{"formula": "TiN (100), bare", "case": "reaction Mo(CO)6 → Mo(CO)5* + CO* at a full inhibitor layer of 2,2,6,6-tetramethyl-3,5-heptanedione (enol) (bound by Hthd → C11H19O2* + ½ H2; 1.7 per nm²), 1.78 nm² cell, gas at 10 Pa", "xc": "transition-state theory on optB88-vdW//r2SCAN+rVV10", "remark": "not checked against measurements; an unconfirmed saddle; its electronic state is in doubt; the product can fall back, so it assumes a further step that takes 1 s; with estimated vibrations", "log10 of the net turnover frequency in s⁻¹ at 150 °C, neglecting competing reactions": -13.9, "log10 of the net turnover frequency in s⁻¹ at 250 °C, neglecting competing reactions": -14.3, "log10 of the net turnover frequency in s⁻¹ at 350 °C, neglecting competing reactions": -14.5}
{"formula": "Ru(0001) surface covered by a quarter monolayer of oxygen on hcp sites in a (2×2) pattern", "case": "reaction O-[C3H9Si]* + Hf(NMe2)4 → O-Hf(NMe2)3* + [C3H9Si]NMe2 (Hf(NMe2)4 = tetrakis(dimethylamido)hafnium) at a full inhibitor layer of (dimethylamino)trimethylsilane (bound by SiMe3(NMe2) → SiC3H9* + C2H6N*; 1.1 per nm²), 1.76 nm² cell", "xc": "r2SCAN+rVV10", "remark": "not checked against measurements; a higher saddle may lie on the way; an unconfirmed saddle", "transition-state energy referenced to the reactants at infinite separation [eV]": -0.60, "Ea from the adsorbed state [eV]": 0.42}
{"formula": "AlN(0001), with NH2 on three in four of the top Al atoms and NH3 on the rest, carrying the product of Mo(MeCp)(CO)2(NO) → Mo(MeCp)(CO)(NO)* + CO", "case": "H2 adsorbed, 1.00 nm² cell", "xc": "rev-vdW-DF2//r2SCAN+rVV10", "remark": "not checked against measurements; the polar slab has an unscreened field", "molecular ΔE_ads (negative for binding) [eV]": -0.10}
{"formula": "Cl- and NH-capped β-Si3N4(0001) (6.0 and 6.0 sites/nm², respectively)", "case": "reaction N-H* + HfCp(NMe2)3 → N-Hf(C5H5)(NMe2)2* + HNMe2 (HfCp(NMe2)3 = (cyclopentadienyl)tris(dimethylamido)hafnium), 1.50 nm² cell", "xc": "rev-vdW-DF2//r2SCAN+rVV10", "remark": "r2SCAN+rVV10 missed its lab check on barriers; a higher saddle may lie on the way; an unconfirmed saddle", "Ea from the adsorbed state [eV]": 3.34, "transition-state energy referenced to the reactants at infinite separation [eV]": 2.81}
{"formula": "methylated amorphous SiO2 (a model of SiOCH), with 2.8 Si-CH3 and 1.4 OH per nm², carrying the product of O-H* + Ru(EtCp)(NC4H4) → O-Ru(EtCp)* + pyrrole", "case": "reaction Ru(EtCp)* + H2 → RuH* + EtCpH, 1.45 nm² cell", "xc": "optB88-vdW//r2SCAN+rVV10", "remark": "not checked against measurements; from a constrained structure, not a true saddle; one patch of a glass that a learned potential made; the adsorbed and transition states count from slightly different forms of the surface; the reference surface relaxed to a lower form; the slab may have a lower form", "Ea from the adsorbed state [eV]": 1.16}
{"formula": "clean c-TaN(100), distorted", "case": "trimethoxy(propyl)silane adsorbed, 1.54 nm² cell, gas at 10 Pa", "xc": "transition-state theory on optB88-vdW//r2SCAN+rVV10", "remark": "not checked against measurements; a structure isn't fully relaxed; its electronic state is in doubt; the ideal slab's distortion is peculiar to this cell", "log10 θeq of the intact molecule at 250 °C, neglecting reactions": 0.0}
{"formula": "clean (110) facet of W", "case": "dicarbonyl(methylcyclopentadienyl)(nitrosyl)molybdenum adsorbed on a full inhibitor layer of aniline (bound by aniline → C6H6N* + ½ H2; 2.7 per nm²), less one molecule per cell,, 1.48 nm² cell", "xc": "transition-state theory on optB88-vdW//r2SCAN+rVV10", "remark": "not checked against measurements; with estimated vibrations", "Arrhenius activation energy of molecular desorption at 250 °C [eV]": 1.19, "decadic logarithm of the molecular desorption rate constant in s⁻¹ at 150 °C": 7.9, "decadic logarithm of the molecular desorption rate constant in s⁻¹ at 250 °C": 10.6, "decadic logarithm of the molecular desorption rate constant in s⁻¹ at 350 °C": 12.4}
{"formula": "clean (111) facet of Pt", "case": "HfCl4 adsorbed on a full inhibitor layer of butylphosphonic acid (bound by BuPO3H2 → PC4H10O3* + ½ H2; 4.8 per nm²), 1.67 nm² cell, gas at 10 Pa", "xc": "transition-state theory on r2SCAN+rVV10", "remark": "not checked against measurements; with estimated vibrations", "log10 θeq of the intact molecule at 250 °C, neglecting reactions": -4.3}
{"formula": "native cobalt oxide, modelled as wurtzite CoO(0001) with 5.7 bridging OH/nm²", "case": "trimethoxy(propyl)silane adsorbed, 1.40 nm² cell, gas at 10 Pa", "xc": "transition-state theory on r2SCAN+rVV10", "remark": "not checked against measurements; includes a rearrangement of the surface", "log10 θeq of the intact molecule at 250 °C, neglecting reactions": -4.6}
{"formula": "amorphous HfO2 with 6.7 OH per nm²", "case": "tetrakis(dimethylamido)hafnium adsorbed on a full inhibitor layer of pinacolborane (bound by HBpin + H* → BC6H12O2* + H2; 3.3 per nm²), less one molecule per cell,, 1.19 nm² cell", "xc": "transition-state theory on ωB97M-V//r2SCAN+rVV10", "remark": "not checked against measurements; one patch of a glass that a learned potential made; with estimated vibrations", "Arrhenius activation energy of molecular desorption at 250 °C [eV]": 0.96, "decadic logarithm of the molecular desorption rate constant in s⁻¹ at 150 °C": 7.6, "decadic logarithm of the molecular desorption rate constant in s⁻¹ at 250 °C": 9.8, "decadic logarithm of the molecular desorption rate constant in s⁻¹ at 350 °C": 11.3}
{"formula": "disordered RuO2 layer on Ru(0001), with 3.8 OH per nm² (a model of ruthenium's native oxide), carrying the product of O-H* + RuO4 → O-RuO3(OH)*", "case": "H2 adsorbed, 1.57 nm² cell, gas at 10 Pa", "xc": "transition-state theory on r2SCAN+rVV10", "remark": "not checked against measurements; one patch of a glass that a learned potential made; the reference surface relaxed to a lower form", "log10 θeq of the intact molecule at 250 °C, neglecting reactions": -9.4}
{"formula": "clean (111) facet of Cu", "case": "reaction Ru(EtCp)(dmpd) → C14H19Ru* + H* (by C-H scission; Ru(EtCp)(dmpd) = (2,4-dimethylpentadienyl)(ethylcyclopentadienyl)ruthenium) at a full inhibitor layer of acetylacetone (enol) (bound by Hacac → C5H7O2* + ½ H2; 2.7 per nm²), 1.48 nm² cell", "xc": "optB88-vdW//r2SCAN+rVV10", "remark": "not checked against measurements; an unconfirmed saddle; the inhibitors move aside, over an unknown barrier", "transition-state energy referenced to the reactants at infinite separation [eV]": 1.54, "Ea from the adsorbed state [eV]": 2.35, "ΔETS = ETS(with inhibitor) − ETS(without inhibitor), best site on each surface [eV]": 1.35}
{"formula": "Si(110):H with one Si–H bond per top-layer atom", "case": "reaction Ru(tmm)(CO)3 → Ru(tmm)(CO)2* + CO (Ru(tmm)(CO)3 = tricarbonyl(trimethylenemethane)ruthenium), 1.25 nm² cell", "xc": "r2SCAN+rVV10", "dTS(Ru–C) of the bond cleaved in the reaction [Å]": 2.85, "lower bound for the imaginary normal-mode frequency of the first-order saddle point [cm⁻¹]": 93, "ZPE correction to the transition-state energy, relative to the separated reactants [eV]": -0.06}
{"formula": "wurtzite-phase ZnO(0001) hydroxylated to a coverage of 5.6 bridge-bonded OH per nm²", "case": "reaction O-H* + Hf(NEtMe)4 → O-Hf(NEtMe)3* + HNEtMe (Hf(NEtMe)4 = tetrakis(ethylmethylamido)hafnium), 1.08 nm² cell", "xc": "optB88-vdW//r2SCAN+rVV10", "remark": "r2SCAN+rVV10 missed its lab check on barriers; crowded by its periodic images; includes a rearrangement of the surface; other bonds change too; the polar slab has an unscreened field", "Ea from the adsorbed state [eV]": 0.58}
{"formula": "O-MoO2(acac)*-modified a-TiO2 (4.1 OH per square nanometre), the chemisorbed product of O-H* + MoO2(acac)2 → O-MoO2(acac)* + Hacac", "case": "reaction MoO2(acac)* + H2 → (MoO2(acac)·H2)* (with its H-H bond parted), 1.46 nm² cell", "xc": "HSE06-D3(BJ)//r2SCAN+rVV10", "remark": "not checked against measurements; one patch of a glass that a learned potential made; the precursor's own reaction is doubtful", "Ea from the adsorbed state [eV]": 2.17, "transition-state energy referenced to the reactants at infinite separation [eV]": 2.03}
{"formula": "bare Mo(110)", "case": "reaction MoF6 → MoF4* + F* + F* at a full inhibitor layer of butylphosphonic acid (bound by BuPO3H2 → PC4H10O3* + ½ H2; 5.9 per nm²), less one molecule per cell,, 1.54 nm² cell, gas at 10 Pa", "xc": "transition-state theory on rev-vdW-DF2//r2SCAN+rVV10", "remark": "not checked against measurements; each molecule is taken to wait as the bound ion; from a constrained structure, not a true saddle; its electronic state is in doubt; other bonds change too; the adsorbed precursor is ionized, so this holds only at about one per cell; the reference layer relaxed to a lower form; the top may be a constrained point on the way into the layer; with estimated vibrations", "log10 of the rate constant from the adsorbed state in s⁻¹ at 400 °C": -11.9}
{"formula": "amorphous WO3 with 4.1 OH per nm² (a model of tungsten's native oxide), carrying the product of O-H* + Ru(EtCp)(dmpd) → O-Ru(EtCp)* + Hdmpd", "case": "reaction Ru(EtCp)* + H2 → RuH(EtCp)* + H* (with that H on an atom that held the fragment), 1.46 nm² cell", "xc": "rev-vdW-DF2//r2SCAN+rVV10", "remark": "not checked against measurements; one patch of a glass that a learned potential made; the precursor's own reaction is doubtful; the reference surface relaxed to a lower form", "transition-state energy referenced to the reactants at infinite separation [eV]": 0.86, "ΔE_rxn (separated reactants → adsorbed products) [eV]": 0.34}
{"formula": "amorphous Al2O3 with 7.2 OH per nm², carrying the product of O-H* + MoO2Br2 → O-MoO2Br* + HBr", "case": "reaction MoO2Br* + H2 → MoHO2* + HBr, 1.11 nm² cell", "xc": "HSE06-D3(BJ)//r2SCAN+rVV10", "remark": "not checked against measurements; one patch of a glass that a learned potential made; the slab has a lower form", "Ea from the adsorbed state [eV]": 1.66, "transition-state energy referenced to the reactants at infinite separation [eV]": 1.53, "ΔE_rxn (separated reactants → adsorbed products) [eV]": 0.95, "ΔE, separated reactants → separated products [eV]": 1.35, "energy cost of desorbing the volatile by-product [eV]": 0.40}
{"formula": "Si0.5Ge0.5(100)-(2×1), with one H on each dimer atom", "case": "SiH3Cl adsorbed, 1.22 nm² cell, gas at 10 Pa", "xc": "transition-state theory on optB88-vdW//r2SCAN+rVV10", "remark": "not checked against measurements; one random arrangement of the alloy", "log10 θeq of the intact molecule at 250 °C, neglecting reactions": -8.5}
{"formula": "amorphous MoO3 with 4.1 OH per nm² (a model of molybdenum's native oxide), carrying the product of Mo(cht)(CO)3 → Mo(cht)(CO)2* + CO", "case": "reaction Mo(cht)(CO)2* + H2 → MoH(cht)(CO)2* + H* (with that H on an atom that held the fragment), 1.46 nm² cell", "xc": "rev-vdW-DF2//r2SCAN+rVV10", "remark": "not checked against measurements; one patch of a glass that a learned potential made; the precursor's own reaction is doubtful; the reference surface relaxed to a lower form; the surface rearranged as it relaxed", "ΔE_rxn (separated reactants → adsorbed products) [eV]": 0.03}
{"formula": "bare (010) surface plane of NiSi (Pnma indexing, shortest cell edge along b)", "case": "reaction Ru(EtCp)2 → Ru(EtCp)* + EtCp* (Ru(EtCp)2 = bis(ethylcyclopentadienyl)ruthenium) at a full inhibitor layer of aniline (bound by aniline → C6H6N* + H*; 2.7 per nm²), less one molecule per cell,, 1.13 nm² cell, gas at 10 Pa", "xc": "transition-state theory on optB88-vdW//r2SCAN+rVV10", "remark": "not checked against measurements; from a constrained structure, not a true saddle; the slab has a lower form; with estimated vibrations", "log10 of the reverse rate constant in s⁻¹ at 250 °C": -4.0, "log10 of the reaction probability at 250 °C": -5.5}
{"formula": "clean (0001) facet of Co", "case": "reaction Ru(EtCp)(dmpd) → Ru(EtCp)* + dmpd* (Ru(EtCp)(dmpd) = (2,4-dimethylpentadienyl)(ethylcyclopentadienyl)ruthenium), 0.84 nm² cell", "xc": "rev-vdW-DF2//r2SCAN+rVV10", "remark": "r2SCAN+rVV10 missed its lab check on barriers; crowded by its periodic images", "transition-state energy referenced to the reactants at infinite separation [eV]": -0.42}